Calculations on zinc-blende magnesium monoxide with GW (G₀W₀@LDA) yield a computed E_gap of 6.2 eV. Measurements on MgO (rock-salt, Fm-3m) find a band gap of 7.8 eV (approximate).
With DFT-LDA, we obtain for ordered Sn0.2Si0.8 (space group No. 166) (cell parameters taken from GeSi4) a DOS within ~0.2 eV of EF of 0.183 states/eV per atom.
With r2SCAN+rVV10, we obtain for a sheet of MnTe a DOS within ~0.2 eV of EF of 0.983 states/eV per atom, a spin polarization P close to the Fermi level of -69.97 % and a maximum site-projected spin moment of 2.801 Bohr magnetons.
With PBE+SOC, we obtain for ordered Si0.5Ge0.5 (space group No. 44) a computed lowest direct bandgap of 0.427 eV.
With HSE06+D3(BJ), we obtain for a nanosheet of ordered In0.5Ga0.5Se (uniaxial ΔL/L0 = -0.8% along the in-plane direction orthogonal to a shortest lattice vector) (remark: doubtful) an electron affinity χ of 4.0 eV.
With PET-OMAD-S (machine-learned potential), we obtain for a sheet of InS (+1.5% uniaxial strain in its plane, at right angles to a shortest lattice vector) a total energy per atom referenced to zero strain of 1.087 meV per atom and an in-plane uniaxial stress (+ tensile, − compressive) of 0.737 N/m.
Calculations on CoNaS2O8 (space group No. 58) with r2SCAN meta-GGA yield a magnetic moment per atom of 0.0 μB per atom.
With MACE-MPA-0 (machine-learned potential), we obtain for Ni3Pt3Fe2 (space group No. 65) (20 GPa) a volume of 12 A^3/atom.
Calculations on CoNi3Ge2Si2 (space group Pm) with DFT (PBE) yield a DOS within ~0.2 eV of EF of 0.285 states/eV per atom.
With DFT-LDA, we obtain for MnB2 (space group P6/mmm) (+2.25% shear strain between [11-20] and [0001]) (remark: not the ground state) a DOS within ~0.2 eV of EF of 0.339 states/eV per atom, an average vF of 4.625 10⁵ m/s, a spin polarization P close to the Fermi level of -0.61 % and a maximum site-projected spin moment of 1.682 Bohr magnetons. Experimentally, unstrained MnB2 (P6/mmm) has an ordered moment of 2.6 μB (for Mn, 77 K).
Calculations on Ge2Ga2Te5 (space group No. 164) with rev-vdW-DF2 yield a volume of 27 A^3/atom.
Calculations on AlInPt (space group No. 216) ((001) biaxial strain, ε = +1.2%) with DFT-LDA yield a DOS within ~0.2 eV of EF of 0.377 states/eV per atom, an average vF of 10.91 10⁵ m/s, a total energy per atom referenced to zero strain of 2.615 meV per atom and a half-trace of the in-plane stress tensor (compression negative) of 1.728 GPa.
Calculations on Al2W3Ti3C4 (space group No. 164) with r2SCAN meta-GGA yield a volume of 12 A^3/atom.
Calculations on LiYNCl (space group R3m) with DFT-LDA yield a volume of 15 A^3/atom.
With CHGNet 0.3.0 (machine-learned potential), we obtain for Ti8Al4CN3 (space group P-3m1) (+1% biaxial strain in the (0001) plane) a total energy per atom referenced to zero strain of 1.371 meV per atom and a half-trace of the in-plane stress tensor (compression negative) of 1.734 GPa.
With PBE+U, we obtain for CoMnRb2F6 (space group No. 123) a magnetic moment per atom of 0.2 μB per atom.
With DFT (PBE), we obtain for NdGeSi (space group No. 74) ((001) biaxial strain, ε = -1.5%) a magnetic moment per atom of 1.2 μB per atom.
With DFT (PBE), we obtain for PtHfSi2 (space group No. 31) a volume of 16 A^3/atom.
With DFT (PBE), we obtain for Ba2ZrRuO6 (space group Fm-3m) (-2% biaxial strain in the (001) plane) a volumetric mass density of 6.818 g/cm^3, an average nearest-neighbour interatomic distance of 2.179 Å, a shortest bond length from Ru to its first coordination sphere of 1.983 Å, a d_max from Ru to its first coordination shell of 2.044 Å and an out-of-plane strain normal to (001) of 1.227 %.
Calculations on MoHfGaAlO8 (space group No. 8) ((010) biaxial strain, ε = -1.2%) with r2SCAN meta-GGA yield a total energy per atom referenced to zero strain of 4.144 meV per atom and a half-trace of the in-plane stress tensor (compression negative) of -4.362 GPa.
Calculations on TiZr2HfO8 (space group No. 25) with PET-OMat-S (machine-learned potential) yield a volume of 11 A^3/atom.
Calculations on ordered PbGe0.25Sn0.75 (space group No. 3) with r2SCAN meta-GGA yield a volume of 37 A^3/atom.
Calculations on ordered Ge1.5Si1.5N4 (space group No. 5) (+3.6% [100] uniaxial strain, lateral dimensions fixed) with PET-OMat-S (machine-learned potential) yield a total energy per atom referenced to zero strain of 17.34 meV per atom and an applied uniaxial stress (σ > 0 for tension) of 14.08 GPa.
Calculations on caesium iodide (CsI) (space group No. 225) with HSE06@PBE yield a computed E_gap of 4.9 eV. In the lab, CsI (B2 (CsCl type), Pm-3m) shows a band gap of 6.4 eV (at zero pressure).
Calculations on NbVO4 (space group No. 65) ((001) biaxial strain, ε = +1.6%) with PET-OMat-S (machine-learned potential) yield a total energy per atom referenced to zero strain of 5.143 meV per atom and a half-trace of the in-plane stress tensor (compression negative) of 4.349 GPa.
Calculations on wüstite (iron monoxide) with DFT (PBE) yield a magnetic moment per atom of 2.0 μB per atom.
Calculations on titanium monosulphide (TiS) (space group No. 129) with DFT (PBE) yield a computed E_gap of 0.0 eV.
With DFT (PBE), we obtain for SeMoO6 (space group P4/mmm) a DOS within ~0.2 eV of EF of 0.519 states/eV per atom.
With DFT (PBEsol), we obtain for rhombohedral nickel subselenide (space group No. 155) ((0001) biaxial strain, ε = -1%) an out-of-plane strain normal to (0001) of 0.728 %.
With DFT (PBEsol), we obtain for magnesium titanium trioxide (MgTiO3) (space group No. 12) ((001) biaxial strain, ε = +1%) a hole conductivity effective mass (directional harmonic mean) of 2.313 m_e, a total energy per atom referenced to zero strain of 1.721 meV per atom and a half-trace of the in-plane stress tensor (compression negative) of 2.744 GPa.
With r2SCAN meta-GGA, we obtain for CsCl-type SiRu (space group Pm-3m) a DOS within ~0.2 eV of EF of 0.107 states/eV per atom.
Calculations on zinc monoselenide (ZnSe) (space group No. 216) (cell parameters taken from ZnS) with GW (G₀W₀@LDA) yield a computed E_gap of 2.6 eV. In experiments on unstrained ZnSe (zincblende, F-43m), the band gap is 2.7 eV (298 K).